First-principles data

- Al7BN8 [Cm], Ba_{B} defect, ordered phase of the alloy: DD-RSH-CAM (remark: this charge state isn't settled) Ba–N nearest-neighbour bond length for charge 0 2.40 Å, Δr(Ba) from the lattice site, q = 0 0.08 Å, Ba–N nearest-neighbour bond length for charge -1 2.47 Å, Δr(Ba) from the lattice site, q = -1 0.06 Å